Computed values

## TiIrCoGe (space group I-4m2), (100) surface, 7.7 Å film
DFT-r2SCAN results
mean nearest-neighbour (NN) spacing: 2.490 angstrom
slab thickness between the outermost nuclei: 6.314 angstrom
smallest interatomic separation: 2.449 angstrom

## hexagonal hafnium diboride (10-11) surface, d_slab = 10.6 Å
DFT-r2SCAN results
mean nearest-neighbour (NN) spacing: 2.007 angstrom
slab thickness between the outermost nuclei: 9.063 angstrom
smallest interatomic separation: 1.766 angstrom

## Y6MnSn2 (space group P-62m), (10-10) surface, 14.0 Å film
DFT-r2SCAN results
mean nearest-neighbour (NN) spacing: 3.081 angstrom
slab thickness between the outermost nuclei: 12.49 angstrom
smallest interatomic separation: 2.971 angstrom

## monoclinic Br2F3Tl5 (010) surface (space group C2/m, monoclinic), d_slab = 8.6 Å
DFT-PBEsol results
mean nearest-neighbour (NN) spacing: 2.609 angstrom
slab thickness between the outermost nuclei: 7.700 angstrom
smallest interatomic separation: 2.403 angstrom

## trigonal Al3Cu2 (11-20) surface (space group P-3m1, trigonal), d_slab = 6.1 Å
DFT-r2SCAN results
mean nearest-neighbour (NN) spacing: 2.478 angstrom
slab thickness between the outermost nuclei: 4.471 angstrom
smallest interatomic separation: 2.458 angstrom

## half-Heusler VRuSb (space group F-43m), (110) surface, 10.6 Å film
DFT-r2SCAN results
mean nearest-neighbour (NN) spacing: 2.474 angstrom
slab thickness between the outermost nuclei: 9.030 angstrom
smallest interatomic separation: 2.292 angstrom

## rhombohedral Br3CsIn (10-10) surface (space group R-3, rhombohedral), d_slab = 4.7 Å
DFT-PBEsol results
mean nearest-neighbour (NN) spacing: 2.792 angstrom
slab thickness between the outermost nuclei: 4.290 angstrom
smallest interatomic separation: 2.507 angstrom

## hexagonal AsAuSr (11-20) surface (space group P6_3/mmc, hexagonal), d_slab = 8.9 Å
DFT-r2SCAN results
mean nearest-neighbour (NN) spacing: 2.710 angstrom
slab thickness between the outermost nuclei: 7.036 angstrom
smallest interatomic separation: 2.473 angstrom

## monoclinic AsGa3InN3 (010) surface (space group Cm, monoclinic), d_slab = 5.2 Å
DFT-r2SCAN results
mean nearest-neighbour (NN) spacing: 1.994 angstrom
slab thickness between the outermost nuclei: 4.665 angstrom
smallest interatomic separation: 1.861 angstrom

## PtSeTe (space group C2/m), (010) surface, 8.0 Å film
DFT-PBEsol results
mean nearest-neighbour (NN) spacing: 2.504 angstrom
slab thickness between the outermost nuclei: 6.014 angstrom
smallest interatomic separation: 2.404 angstrom

## tetragonal NiP2Zr (100) surface (space group P4/nmm, tetragonal), d_slab = 7.2 Å
DFT-r2SCAN results
mean nearest-neighbour (NN) spacing: 2.376 angstrom
slab thickness between the outermost nuclei: 5.650 angstrom
smallest interatomic separation: 2.127 angstrom

## tetragonal Fe2Mn5Ni3 (110) surface (space group P4/mmm, tetragonal), d_slab = 6.0 Å
DFT-PBEsol results
remark: doubtful
mean nearest-neighbour (NN) spacing: 2.382 angstrom
slab thickness between the outermost nuclei: 4.277 angstrom
smallest interatomic separation: 2.270 angstrom

## tetragonal BaIr4Si4 (001) surface (space group I4/m, tetragonal), d_slab = 6.1 Å
DFT-r2SCAN results
mean nearest-neighbour (NN) spacing: 2.446 angstrom
slab thickness between the outermost nuclei: 4.478 angstrom
smallest interatomic separation: 2.300 angstrom

## orthorhombic Nb2Si6Ti (001) surface (space group C222, orthorhombic), d_slab = 6.6 Å
DFT-r2SCAN results
mean nearest-neighbour (NN) spacing: 2.549 angstrom
slab thickness between the outermost nuclei: 4.359 angstrom
smallest interatomic separation: 2.537 angstrom

## NbWB (space group Cmcm), (100) surface, 6.5 Å film
DFT-r2SCAN results
mean nearest-neighbour (NN) spacing: 2.211 angstrom
slab thickness between the outermost nuclei: 4.823 angstrom
smallest interatomic separation: 1.795 angstrom

## Sc3AuO6 (space group P-1), (100) surface, 6.4 Å film
DFT-HSE06 results
mean nearest-neighbour (NN) spacing: 1.965 angstrom
slab thickness between the outermost nuclei: 5.873 angstrom
smallest interatomic separation: 1.893 angstrom

## rhombohedral AlLa2Pt (11-20) surface (space group R3m, rhombohedral), d_slab = 9.1 Å
DFT-r2SCAN results
mean nearest-neighbour (NN) spacing: 2.774 angstrom
slab thickness between the outermost nuclei: 7.069 angstrom
smallest interatomic separation: 2.515 angstrom

## rhombohedral IrPtRh2 (10-10) surface (space group R-3m, rhombohedral), d_slab = 7.8 Å
DFT-r2SCAN results
mean nearest-neighbour (NN) spacing: 2.630 angstrom
slab thickness between the outermost nuclei: 6.927 angstrom
smallest interatomic separation: 2.584 angstrom

## RbKPt2O4 (space group Amm2), (010) surface, 9.5 Å film
DFT-r2SCAN results
mean nearest-neighbour (NN) spacing: 2.154 angstrom
slab thickness between the outermost nuclei: 7.176 angstrom
smallest interatomic separation: 1.958 angstrom

## TiNbO4, (110) film, about 7 Å thick ({100} on the underlying tetragonal axes), with S for the outermost O
DFT-PBEsol results
mean nearest-neighbour (NN) spacing: 1.994 angstrom
thickness t measured between outermost atomic centres: 8.013 angstrom
substituent–host NN distance in the slab: 2.303 angstrom

## tetragonal Al5CuIr4 (110) surface (space group P4/mmm, tetragonal), d_slab = 4.2 Å
DFT-r2SCAN results
mean nearest-neighbour (NN) spacing: 2.551 angstrom
slab thickness between the outermost nuclei: 2.188 angstrom
smallest interatomic separation: 2.505 angstrom

## tetragonal ErFS (100) surface (space group P4/nmm, tetragonal), d_slab = 3.7 Å
DFT-PBEsol results
remark: not the ground state
mean nearest-neighbour (NN) spacing: 2.416 angstrom
slab thickness between the outermost nuclei: 2.914 angstrom
smallest interatomic separation: 2.313 angstrom

## hexagonal CoRuTa (10-10) surface (space group P6_3/mmc, hexagonal), d_slab = 10.9 Å
DFT-PBEsol results
mean nearest-neighbour (NN) spacing: 2.434 angstrom
slab thickness between the outermost nuclei: 9.588 angstrom
smallest interatomic separation: 2.257 angstrom

## tetragonal CaSn2Zn2 (100) surface (space group I4/mmm, tetragonal), d_slab = 6.7 Å
DFT-r2SCAN results
mean nearest-neighbour (NN) spacing: 2.782 angstrom
slab thickness between the outermost nuclei: 4.916 angstrom
smallest interatomic separation: 2.482 angstrom

## rhombohedral Co6Ru (10-11) surface (space group R-3, rhombohedral), d_slab = 8.3 Å
DFT-r2SCAN results
mean nearest-neighbour (NN) spacing: 2.396 angstrom
slab thickness between the outermost nuclei: 7.403 angstrom
smallest interatomic separation: 2.316 angstrom

## SrCaTi2O6 (space group I-42m), (100) surface, 8.1 Å film
DFT-r2SCAN results
mean nearest-neighbour (NN) spacing: 1.990 angstrom
slab thickness between the outermost nuclei: 7.384 angstrom
smallest interatomic separation: 1.764 angstrom

## Cd3HgSeTe3 (space group Cm), (010) surface, 11.3 Å film
DFT-HSE06 results
mean nearest-neighbour (NN) spacing: 2.717 angstrom
slab thickness between the outermost nuclei: 9.691 angstrom
smallest interatomic separation: 2.593 angstrom

## BaMgAgGa (space group R3m), (11-20) surface, 9.4 Å film
DFT-PBEsol results
mean nearest-neighbour (NN) spacing: 2.866 angstrom
slab thickness between the outermost nuclei: 7.342 angstrom
smallest interatomic separation: 2.679 angstrom

## orthorhombic Co4Ir2Pt (100) surface (space group Imm2, orthorhombic), d_slab = 5.2 Å
DFT-PBEsol results
mean nearest-neighbour (NN) spacing: 2.442 angstrom
slab thickness between the outermost nuclei: 3.837 angstrom
smallest interatomic separation: 2.374 angstrom

## trigonal Cu3Ga2Hf2Ni (11-20) surface (space group P3m1, trigonal), d_slab = 10.3 Å
DFT-r2SCAN results
mean nearest-neighbour (NN) spacing: 2.507 angstrom
slab thickness between the outermost nuclei: 8.476 angstrom
smallest interatomic separation: 2.371 angstrom

## monoclinic Ba8Ga2Zn (110) surface (space group C2/m, monoclinic), d_slab = 16.4 Å
DFT-PBEsol results
mean nearest-neighbour (NN) spacing: 3.314 angstrom
slab thickness between the outermost nuclei: 16.08 angstrom
smallest interatomic separation: 3.186 angstrom

## monoclinic Al2Pt8Rh (001) surface (space group C2/m, monoclinic), d_slab = 11.8 Å
DFT-r2SCAN results
mean nearest-neighbour (NN) spacing: 2.604 angstrom
slab thickness between the outermost nuclei: 11.05 angstrom
smallest interatomic separation: 2.501 angstrom